First-principles data

r²SCAN run on KLi2TaO4 (space group Ama2, no. 40) finished: net magnetic moment μ = 0.00 μ_B/atom